Calculated properties

Cs3SF (Pm-3m, No. 221) by LDA => E_f -2.0 eV atom⁻¹
Au3Cu (Pmmn, No. 59) by MACE-MPA-0 (machine-learned potential) => arithmetic mean of the Voigt and Reuss shear moduli 22.18 GPa, Hill Young's modulus E_H 63.14 GPa, Poisson's ratio (Voigt–Reuss–Hill average) 0.423, longitudinal sound velocity v_l (polycrystalline) 3.211 km/s, v_t (polycrystal) 1.170 km/s, Debye temperature from elastic constants 154.6 K
Ta5W4Al (P4/mmm, No. 123) by EAM (force field) => arithmetic mean of the Voigt and Reuss shear moduli 83.26 GPa, Hill Young's modulus E_H 219.6 GPa, elastic stiffness c11 293.1 GPa, elastic stiffness c12 159.2 GPa, elastic stiffness c13 161.2 GPa, elastic stiffness c33 272.6 GPa
Zr6RuRh (I4/mmm, No. 139) by r2SCAN+SOC => E_f -0.4 eV atom⁻¹
Ni2CuAl4 (R-3m, No. 166) by HSE06 => volume 15 Å3/atom
NiMoCl6 (R-3, No. 148) by HSE06 => theoretical bandgap 1.2 eV
La2NiLiSi4 (Amm2, No. 38) by r²SCAN => volume 19 Å3/atom
Sm6O6TeS2 (P-31m, No. 162) by PBEsol+SOC => largest local magnetic moment (spin contribution) 5.022 Bohr magnetons, largest magnitude of the atomic orbital moment μ_L 1.971 Bohr magnetons
As2S3 (P-1, No. 2), +2% isotropic strain within the (001) plane by HSE06+D3 => maximum distance from As to its first-shell neighbors 2.270 angstrom, out-of-plane strain ε_⊥ for the (001) orientation -0.638 %
Mn2Cu9Sb (P4/mmm, No. 123), P = 4.5 GPa by LDA => density of states N(E) averaged over approximately E_F ± 0.4 eV 0.580 states/eV per atom, spin polarisation in the vicinity of the Fermi level -46.11 %, largest local magnetic moment (spin contribution) 3.371 Bohr magnetons
Ir8Li3MgGe4 (I4/mmm, No. 139) by HSE06 => theoretical bandgap 0.0 eV
ordered Sc0.25Ga0.25Al0.5N (Cm, No. 8) by r²SCAN => E_f -1.4 eV atom⁻¹